Calculated properties

According to r²SCAN, KScO2 (R-3m) has a heat of formation of -3.04 eV/atom.